First-principles data

r²SCAN gives an O atom (bonded to 3 Ga; 3.58 Å from the defect) at interstitial H (charge -1; as H on metal; nearest metals Zn at 1.6 Å, Zn at 1.7 Å, In at 3.2 Å, In at 3.4 Å and Zn at 3.4 Å) in reduced-density amorphous InGaZnO4 (ρ = 5.53 g cm⁻³) (remark: not checked against measurements; a learned potential made the glass; usually not the lowest form at this charge; without the cell's charged background, about 0.2 eV higher per unit of positive charge; with the core hole its sign may differ) an initial-state O 1s binding energy relative to the average for oxygen in the defect-free film of 0.26 eV and an O 1s BE shift (initial state only, same atom, defective minus pristine) of 0.06 eV.